DFT results

## ScAlIn (F-43m)
HSE12s results
lowest zone-center optical phonon frequency (negative if imaginary): 168.2 cm⁻¹

## zinc telluride (P6_422), ε_biax = -1.2% in the (11-20) plane
DFT (r2SCAN) results
computed band-gap energy: 0.97 eV
expt.: unstrained ZnTe (phase not stated): band gap = 2.26 eV (300 K, direct; zincblende and wurtzite not distinguished)

## Mg2ZnC3N6 (C2/m), pressurized to 4 GPa
hybrid DFT (HSE06) results
computed band-gap energy: 4.38 eV

## Au7Cu (Fm-3m)
DFT (r2SCAN) results
DOS within ~0.2 eV of EF: 0.292 states/eV per atom

## half-Heusler LiMgP
DFT (PBEsol) results
atomic volume: 17.7 Å3/atom

## titanium monotelluride (Pnma), at the lattice parameters of ZrTe
SevenNet-l3i5 (machine-learned potential) results
ω_max(Γ) of the simulation cell: 204.6 cm⁻¹

## IO2F (Cc), +3% biaxial strain in the (010) plane
rVV10 results
longest center-to-vertex distance in the O coordination polyhedron: 1.885 Å
relative change in the (010) interplanar spacing: -2.173 %

## ErScO2 (R-3m)
DFT (PBEsol) results
length of lattice vector a: 3.504 Å
unit-cell edge length c: 18.30 Å
crystal density: 6.252 g/cm3
mean nearest-neighbour distance: 2.054 Å

## Sr2LaNi (P4mm), at the lattice parameters of Ca2LaNi
DFT (PBEsol) results
DOS within ~0.2 eV of EF: 0.884 states/eV per atom
mean magnitude of the group velocity on the Fermi surface: 2.551 10⁵ m/s
ħω_p (directional average): 2.533 eV
ħω_p,ab: 2.707 eV
intraband plasma frequency ωp (E ∥ c): 2.143 eV
direction-averaged resistivity scaling figure of merit (ρ0λ): 21.57 10⁻¹⁶ Ω m²

## HfSn3S4Se4 (P3m1)
HSE06+D3(BJ) results
computed direct band gap: 1.187 eV

## Zn2VO4 (C2/m)
rMS-RPBEl results
max. atomic spin moment ms: 1.029 μB

## Au4In2Sn3BiSb2 (I-42m)
DFT (r2SCAN) results
remark: without LO-TO splitting
top zone-centre optical mode: 140 cm⁻¹

## VFe2Cu (I-4m2)
vdW-DF-cx results
remark: doubtful
computed band-gap energy: 0.00 eV

## CsLaSe2 (R-3m)
vdW-DF-C09 results
atomic volume: 34.9 Å3/atom

## Pb4SSe2Te (R3m), pressurized to 6 GPa
SevenNet-0 (machine-learned potential) results
remark: without LO-TO splitting
top zone-centre optical mode: 205 cm⁻¹

## Sc2LaCu (P4mm)
hybrid DFT (HSE06) results
formation energy per atom: -0.07 eV atom⁻¹

## Ba2IrNiO6 (Fm-3m)
DFT-LDA results
remark: doubtful: it includes the strain energy of another functional's geometry
formation energy per atom: -2.06 eV atom⁻¹

## AlPS3Se (P1)
DFT (r2SCAN) results
length of lattice vector a: 5.640 Å
b lattice parameter: 5.746 Å
unit-cell edge length c: 5.917 Å
crystal density: 2.705 g/cm3
mean nearest-neighbour distance: 2.119 Å

## RbCdIrBr4Cl2 (C2)
DFT (r2SCAN) results
me*: 2.56 m0

## cadmium metatantalate (C2/m)
PET-OMAD-S (machine-learned potential) results
remark: without LO-TO splitting
top zone-centre optical mode: 834 cm⁻¹

## LiSr2CuO4 (P4/mmm)
B3PW91 results
computed direct band gap: 2.697 eV

## Hf3SnO8 (P-43m)
DFT (r2SCAN) results
remark: without LO-TO splitting
top zone-centre optical mode: 735 cm⁻¹

## CdHg2Zn2Se5 (I-4m2)
DFT (r2SCAN) results
lowest zone-center optical phonon frequency (negative if imaginary): 20.01 cm⁻¹

## Mg3ZnO4 (Pmmm), pressurized to 12 GPa
PET-MAD-S 1.6 (machine-learned potential) results
atomic volume: 8.8 Å3/atom

## Ta2W3Ge (R-3m)
DFT (PBEsol) results
ρλ figure of merit for basal-plane transport: 30.71 10⁻¹⁶ Ω m²
ρ0 × λ (∥ c): 25.03 10⁻¹⁶ Ω m²
ν (Hill average): 0.297
aggregate compressional wave velocity VP: 5.037 km s⁻¹
aggregate shear-wave velocity VS: 2.709 km s⁻¹
elastic Debye temperature θD: 353.6 K

## Rb2KNbO4 (I-42m)
hybrid DFT (HSE06) results
lowest zone-center optical phonon frequency (negative if imaginary): 65.52 cm⁻¹

## YGaSe2 (R-3m)
hybrid DFT (HSE06) results
computed band-gap energy: 1.14 eV

## HfZrZn2 (P4/mmm)
DFT (r2SCAN) results
remark: doubtful
ħω_p (directional average): 2.243 eV

## Zr5TaIr2 (P-4m2)
DFT (PBEsol) results
lowest zone-center optical phonon frequency (negative if imaginary): 85.02 cm⁻¹

## LaIr3B2 (P6/mmm)
PET-OMat-S (machine-learned potential) results
lowest zone-center optical phonon frequency (negative if imaginary): 77.81 cm⁻¹

## Zr2AlB6 (R-3m)
PET-OMAD-S (machine-learned potential) results
atomic volume: 9.7 Å3/atom

## Ta3TiW4 (P4/mmm)
DFT (PBEsol) results
remark: without LO-TO splitting
top zone-centre optical mode: 272 cm⁻¹